Computed values

Compound  System  Method  Remark  Segregation energy from a substitutional site in bulk Cu (negative if bound) [eV]
fcc Cu Σ9 (221)[1-10] symmetrical tilt grain boundary with Co impurity  substitutional at the most open Cu site, one solute per 0.77 nm²  DFT-r2SCAN  this method missed its lab check  0.06